The reaction Ge-Ge + NH3 → Ge-NH2 + H-Ge of one molecule with one Ge-Ge bond in amorphous GeSe (at one 2.6 Å bond picked as typical, with the attacked Ge bonded to 3 Se and 1 Ge, and the leaving Ge to 2 Se and 1 Ge at angles of 94° and 103° to the bond) was studied in PBE0-D3(BJ) on r2SCAN+rVV10 geometries (remark: barely checked against measurements; a learned potential made the glass; other bonds change too; probably about 0.2 eV too low, to judge by coupled cluster on molecules; includes the molecule's move from another atom, where it may react more easily; the attacked bond doesn't fully break), where its barrier to reaction from the molecule's energetically most favourable state beside the bond equals 2.02 eV.
The band of the C-H stretch of CH3 bonded to C (mixed with the C-H stretch of CH2 bonded to C and two Rh; the higher in wavenumber of 2 such; one mode per cell) at the reacting site before the step Et* + H* → C2H6 (earlier: C2H6 dissociates at a bond to H) on bare Rh(111) (1.0 nm² cell) was studied in rev-vdW-DF2, where its ⟨d⟩ of the stretching bonds equals 1.106 Å.
A W atom (in C5O5W; bonded to 5 C, and to O of the surface) of the adsorbed product of the step W(CO)6 → W(CO)5* + CO on α-Al2O3 (0001) (hydroxylated, bridging OH: 15.3 nm⁻²) (surface coverage 0.73 nm⁻²) was studied in PBEsol ΔSCF on r2SCAN+rVV10 geometries (remark: its lab check passed, but had no case like this; its calibration, in a metal, may not carry over; the product may have lower forms; less sure for a transition metal in a compound), where its EB(W 4f7/2) (adsorbate-free surface E_vac = 0, calibrated to one experimental line) equals 36.08 eV.
Within HSE, C on O's site next to Sc on Hf's site in monoclinic HfO2 [P21/c] (charge +2, spin 1/2, on the O site with 3 Hf at a mean 2.08 Å, about C1 symmetry, nucleus: O with 1 C at 1.42 Å and 3 Hf at 2.20 to 2.56 Å, 1.42 Å from the atom with the most spin) is found to have an integrated p spin density inside the atomic PAW sphere of 0.052 electrons.
the Au_2 cluster supported on bare rutile TiO2(110) (lowest total energy among the structures sampled, no cluster-surface reaction) was studied in r2SCAN+rVV10 (remark: this method missed its lab check; depends on the slab's thickness), where its Eb/n relative to isolated adatoms (positive = attractive) equals 1.29 eV, its detachment energy of one atom to an isolated adatom equals 2.57 eV, its energy per atom relative to the bulk metal equals 1.49 eV and its cluster binding energy per atom with respect to atoms in vacuum (> 0 if bound) equals 2.33 eV.
A nearest-neighbor Ta_Zr–V_O pair in monoclinic zirconia (most stable configuration of each charge state) was studied in DD-r2SCAN (remark: not checked against measurements), where its lowest principal value of the elastic dipole tensor for q = -1, EF = E_VBM (positive = expansive) equals -8.0 eV, its middle of the three eigenvalues of the elastic dipole P, charge state q = -1, Fermi level pinned at the VBM, P > 0 for expansion equals -4.9 eV and its largest elastic dipole eigenvalue at charge -1, Fermi energy at the valence-band maximum (positive if the lattice expands) equals -0.5 eV.
Within transition-state theory with Eckart tunneling on ωB97M-V//ωB97X-D3(BJ), the gas-phase protolysis Nb(CH3)3Cl2 + HI → Nb(CH3)2Cl2I + CH4 (remark: this method missed its lab check on rates) is found to have a log10(k∞/cm³ molecule⁻¹ s⁻¹) at 100 °C of -20.2, a log10(k∞/cm³ molecule⁻¹ s⁻¹) at 200 °C of -18.8, a log10(k∞/cm³ molecule⁻¹ s⁻¹) at 300 °C of -17.8 and a log10(k∞/cm³ molecule⁻¹ s⁻¹) at 400 °C of -17.1.
2H-phase MoTe2 (P63/mmc) with 12.5% substitution of Re for Mo (dopant density 1.6×10²¹ cm⁻³) (bulk layered crystal, periodic array of neutral dopants, at the undoped r2SCAN+rVV10 lattice, site symmetry mm2) was studied in r2SCAN+rVV10 (remark: not checked against measurements; another form is close in energy, and other methods may prefer it), where its mean lattice strain Δa/a on cell relaxation equals 0.007 %, its Δc/c upon cell relaxation equals -0.234 %, its lattice strain perpendicular to the c axis upon cell relaxation equals 0.128 %, its fractional lattice constant change divided by dopant number density equals 0.04 Å^3 and its calculated Eg(strained) − Eg(unstrained) for the dopant-induced lattice strain alone equals -0.016 eV.
the gas-phase dissociative ionization e⁻ + SeCl(NEt2) → SeCl + NEt2⁺ (rearranged) + 2 e⁻ was studied in r2SCAN-D4//ωB97X-D3(BJ) (remark: not checked against measurements), where its thermodynamic threshold (T = 0 K) equals 7.43 eV.
Within PBEsol on HSE06 geometries, a nearest-neighbor Ti_Si–O_i pair in 4H-silicon carbide (4H polytype, charge +1, spin 1/2, on the quasi-cubic site of Si, about Cs symmetry, nucleus: Si with 1 O at 1.69 Å and 3 C at 1.83 to 1.86 Å, 2.67 Å from the atom with the most spin) (remark: the isotropic part lacks core polarization) is found to have an isotropic ²⁹Si hyperfine parameter A_iso of -16.0 MHz and an anisotropic HF interaction constant b for ²⁹Si (defined by A∥ = a + 2b) of -3.43 MHz.
Within DD-PBE0 on HSE06 geometries, a nearest-neighbor Mg_Si–S_O pair in α-quartz silica [P3_221] (charge -1, spin 1/2, about C1 symmetry, nucleus: Si with 3 O at 1.61 Å and 1 S at 2.08 Å, 2.08 Å from the atom with the most spin) is found to have a Voronoi spin population of the atom of 0.020 electrons.
The reaction O-H* + ZrCl4 → O-ZrCl3* + HCl (first ligand exchange) on hydroxylated (0001) surface of hexagonal La2O3 with 10.0 OH groups per nm² (surface cell area 1.20 nm²) was studied in transition-state theory on r2SCAN+rVV10 (remark: this method missed its lab check on barriers; a higher saddle may lie on the way; the products lie above the transition state), where its log k (base 10, s⁻¹) relative to an intermediate as the starting state, T = 100 °C equals 2.0, its log k (base 10, s⁻¹) relative to an intermediate as the starting state, T = 200 °C equals 4.5, its log k (base 10, s⁻¹) relative to an intermediate as the starting state, T = 300 °C equals 6.0 and its log k (base 10, s⁻¹) relative to an intermediate as the starting state, T = 400 °C equals 7.2.
One impact of a neutral 5 eV Cl atom on bare Ru(0001) (incident along the normal, aimed at a point 0.1 Å from the highest Ru atom, on a line that passes 0.10 Å from Ru at the top and 1.48 Å from Ru 2.0 Å below the top, slab at 0 K) was studied in r2SCAN molecular dynamics (remark: one trajectory, not a mean), where its largest depth attained by Cl along the inward normal from the uppermost host atom (negative above it) equals -1.61 Å, its projectile–Ru distance of closest approach equals 1.66 Å and its maximum Ru recoil energy in the slab equals 4.75 eV.
the reaction WO2Cl2* → WO2Cl* + Cl* on Si-terminated tetragonal WSi2(112) precovered with 4.8 CH3 per nm² (1.24 nm² cell) was studied in RPBE//rev-vdW-DF2 (remark: the barrier may be far too high, as the path may not begin at the reactant's lowest pose; the saddle has no imaginary mode on a rigid slab; the surface itself rearranges; the layer rearranges into a higher form than its reference, and a lower one may exist), where its saddle-point energy with respect to the gaseous reactant equals 2.17 eV and its transition-state destabilisation relative to the clean surface, both energies referenced to the gas (positive = less stable) equals 3.15 eV.
Within r2SCAN with half a core hole, an O atom (of a hydroxyl; neighbours In at 2.15 Å (which has 5 O), In at 2.34 Å (6 O), In at 2.52 Å (5 O); H at 0.978 Å; 0.98 Å from the defect) at interstitial H (charge +1; as a hydroxyl; nearest metals In at 2.6 Å, In at 2.7 Å, In at 2.8 Å, In at 2.9 Å and Ga at 3.1 Å) in amorphous In-Ga-Zn oxide (In:Ga:Zn = 4:2:3) (1 eV broadening, energy scale calibrated to ZnO's measured peak) (remark: such values missed their lab check; a learned potential made the glass) is found to have an E_onset (O K-edge, σ = 0.25 Mb) of 533.13 eV, an O K-edge XAS intensity-weighted average energy (IWAE, 528–548 eV) of 539.55 eV, an oxygen K-edge absorption peak energy (1st of 3 peaks) of 535.0 eV, an O K-edge photoabsorption peak location (no. 2 of 3) of 538.1 eV and an O K-edge absorption peak energy (3rd of 3 peaks) of 546.9 eV.
the reaction Hf(cyclo[C(CH2)CHCHCHCH])(MeCp)* → Hf(MeCp)* + cyclo[C(CH2)CHCHCHCH]* on Hf/N-terminated HfN(100) was studied in RPBE//rev-vdW-DF2 (remark: this method puts whole depositions too far uphill; an adsorbate's ring lies on the surface, and has nearly left its metal), where its ΔE of reaction with adsorbates at infinite separation equals 0.22 eV.
the reaction Ni(EtCp)2* → Ni(cyclo[C(CHCH3)CHCHCHCH])(EtCp)* + H* on Ni/Si-terminated NiSi(111) precovered with 5.2 Cl per nm² (1.54 nm² surface supercell) was studied in harmonic transition-state theory on RPBE//rev-vdW-DF2 (remark: the layer rearranges into a higher form than its reference, and a lower one may exist; the search may have missed a lower arrangement of the layer; may be too fast, as any rise to the separated fragments isn't counted; the reactant is unbound in this method, so this means little), where its log10 k_fwd (s⁻¹) at 200 °C equals 5.5, its log10 k_fwd (s⁻¹) at 300 °C equals 6.9 and its log10 k_fwd (s⁻¹) at 400 °C equals 7.9.
Within rev-vdW-DF2, the reaction RuCl4* → RuCl3* + Cl* on Ru/Si-terminated CsCl-type RuSi(110) precovered with 6.2 Cl per nm² (0.97 nm² cell) (remark: the saddle has no imaginary mode on a rigid slab; the surface itself rearranges; the layer rearranges into a higher form than its reference, and a lower one may exist; the search may have missed a lower arrangement of the layer) is found to have a transition-state Ru–Cl bond length for the bond being broken of 2.75 Å, a net atomic Bader charges summed over the adsorbate in the transition state of -1.23 e and a ZPE correction to the forward barrier of -0.01 eV.
Within HISS, an O dangling bond on a single Hf with the O exchanged for Cl, near the interface of amorphous HfO2 deposited on monolayer MoS2 (a-HfO2 side of interface 1, d = 2.0 Å) (remark: one site in one model; shallow levels aren't counted) is found to have a lowest-energy charge state throughout the monolayer MoS2 gap of 0.00 e.
Within RPBE ΔSCF on r2SCAN+rVV10 geometries, a C atom (bonded to 3 H and Si; one of 3 alike) of intact adsorbed SiMe3(OH) on CoSi2(111) (bare, Si-Co-Si termination) (surface coverage 0.91 nm⁻²) (remark: not checked against measurements; the hole is probably overscreened in this small cell) is found to have a core-level C 1s binding-energy shift (relative to C bonded to 3 H and Si in gaseous SiMe3(OH), after adding the adsorbate-free surface's work function) of -0.07 eV.
Within GGA-PBEsol, Mn interstitial migration in zircon (ZrSiO4) (path: the lowest for long-range travel along one line, charge 0) (remark: not a true saddle in this method; the supercell may bias an open shell's anisotropy; an unconfirmed saddle; not checked against measurements) is found to have a slope of migration energy vs. tensile biaxial strain in the (001) plane of 13 meV/%, a (∂Em/∂ε)_min over orientations, uniaxial stress along [100], tension positive of -6 meV/% and a largest (most positive) strain coefficient of the migration energy among orientations, under uniaxial tension along [100] of 19 meV/%.
P substituting for Co at the coincidence interface of Si-terminated CoSi2(111) with N-terminated wurtzite AlN(000-1) (one solute atom per 1.10 nm², with AlN strained 0.7% and 0.7% to fit a 9:13 surface-cell match at 13.9° rotation) was studied in GGA-PBEsol (remark: the same calculation in r2SCAN missed its lab check; an idealized interface, with no sites tried inside the AlN; the conductor would break within itself first), where its Rice-Wang strengthening energy per solute atom (positive = strengthening, negative = embrittling), solute remaining on the CoSi2 surface equals -1.50 eV.
Within ωB97M-V/SMD//B3LYP-D4 with no outer waters, the aqueous conversion of [Zn(C6H6NO6)(H2O)2]⁻ (distorted octahedral, singlet, ligand bound by 1 amine N and 3 carboxyl O) to [Zn(C6H6NO6)(H2O)]⁻ (trigonal bipyramidal, singlet, ligand bound by 1 amine N and 3 carboxyl O) (balanced by liquid water; ligand, in any protonation state: nitrilotriacetate) (remark: not checked against measurements) is found to have a standard ΔG at 25 °C of -10.5 kJ/mol.
Within RPBE//rev-vdW-DF2, the reaction Ir(CH2CHCHCH2)(Cp)* → Ir(CH2CHCCH2)(Cp)* + H* on Ir(211) precovered with 7.7 CO per nm² (1.82 nm² surface supercell) (remark: the reactant is unbound in this method, so this means little) is found to have a forward activation barrier from the adsorbed reactant of 0.84 eV.